Cu (space group Fm-3m), solute Au on the (100) surface, unreconstructed, with the step along [011], on the vicinal (9 -1 1) surface with terraces 11.4 Å wide, one Au per 7.6 Å of step, relative to Au in place of a top-layer Cu atom in the terrace's middle / PBEsol (remark: not checked against measurements) / site energy for substitution of a step-edge Cu atom: -0.03 eV / site energy for substitution of a top-layer Cu atom at the foot of the step: 0.07 eV / site energy E_site as an adatom attached to the step edge (bulk reference for the extra host Cu atom): 0.24 eV / energy of the terrace adatom site, with the extra Cu atom at its bulk chemical potential: 0.66 eV